Computed values

MgSiN2 [Cm] by DFT (LDA) -> volume 10.5 Å³/atom
Rh3Pt3Au2Zn4 [I4/mmm], -2.4% uniaxial strain along [001] by DFT-r2SCAN (remark: doubtful: two programs disagree under PBEsol) -> longest Rh–neighbour distance in the first coordination sphere 3.010 angstrom
ZrRuSe [F4̄3m] by DFT (LDA) -> density of states within about 0.2 eV of the Fermi energy 0.152 states/eV per atom, average Fermi velocity 2.521 10⁵ m/s
ordered GaSe₀.₅S₀.₅ [R3m], ε = +1% along [11̄00], all other strain components zero by SevenNet-l3i5+D3(BJ) (machine-learned potential) -> strain energy E_s 0.648 meV/atom, stress along the uniaxial loading direction (positive for tension) 0.895 GPa
CuAgCdSnS₄ [I4̄] by DFT-PBEsol -> bulk modulus K 68 GPa
Heusler YAu₂In [Fm3̄m] by DFT-PBEsol (remark: doubtful) -> average Fermi velocity 8.354 10⁵ m/s
ordered Ba₀.₅Sr₀.₅SnN₂ [I4̄], -1% [110] uniaxial strain by DFT-r2SCAN -> lowest zone-center optical phonon frequency (negative if imaginary) 105.7 cm⁻¹, mean electronic dielectric constant ε_∞ 6.050, static refractive index n(0) averaged over directions 2.460
TiB₃N₄ [Pm] by r²SCAN+SOC (remark: doubtful: it includes the strain energy of another functional's geometry) -> E_form -1.07 eV per atom